We ran CAM-B3LYP on InGa3NP2As (Pmm2, No. 25) (+3% biaxial strain in the (001) plane, other dimensions held) and found that its computed smallest direct gap is 2.988 eV. We ran HISS on RaPbWO6 (P312, No. 149) and found that its computed smallest direct gap is 3.217 eV.